Formula	Theory	Electron barrier from the first layer into the second [eV]	Calculated first layer's gap [eV]	Calculated second layer's gap [eV]
junction between β-Al0.75Ga1.25O3 and β-Al1.5Ga0.5O3 (substrate: β-Al0.75Ga1.25O3(−201))	a dielectric-dependent hybrid with spin–orbit coupling	0.653	5.946	6.859